Calculated properties

Within ωB97X-D3(BJ), gaseous CaF2 (name: calcium difluoride) is found to have a calcium–fluorine distance (centre to ligand) of 2.013 angstrom and a bond angle ∠(F–Ca–F) of 152 deg. Within ωB97X-D3(BJ), gaseous CaF⁺ (singlet, cation of: calcium monofluoride) is found to have a Ca–F distance of 1.883 angstrom.